Computed values

CaMn3O13P3 in #11; r²SCAN+U; opposite-spin valence band edge below the VBM: 0.76 eV; opposite-spin CBM relative to the overall CBM: 2.43 eV
PuNaGe2Br8 in #2; r²SCAN+U; opposite-spin valence band edge below the VBM: 0.18 eV; opposite-spin CBM relative to the overall CBM: 1.32 eV
GdKTe2O8 in #63; r²SCAN; opposite-spin valence band edge below the VBM: 0.04 eV; opposite-spin CBM relative to the overall CBM: 0.08 eV
spinel Cr2ZnS4; r²SCAN; opposite-spin valence band edge below the VBM: 0.14 eV; opposite-spin CBM relative to the overall CBM: 0.61 eV